Calculated properties

Task: estimate the DFT (LDA) result for PdAuAl2 in P-3m1.
Answer: average volume per atom 17 Å3/atom

Q: What does DFT (LDA) give for hexagonal Bi2CaIn2 in P63/mmc?
A: The average volume per atom is 33 Å3/atom.

Task: estimate the PBEsol+DMFT result for orthorhombic PbTi5 in Cmmm.
Answer: largest lasting magnetic moment of any d shell in the paramagnetic regime 0.630 μ_B, largest instantaneous d-shell moment m_inst 1.753 μ_B and quasiparticle mass enhancement factor m*/m_b 1.376

Task: estimate the PET-OMat-S (machine-learned potential) result for trigonal AgCo4Ta3 in P3m1.
Answer: average volume per atom 15 Å3/atom